{"compound": "double perovskite O6RuSr2Tb", "method": "r²SCAN", "Curie–Weiss temperature excluding 4f moments [K]": -195}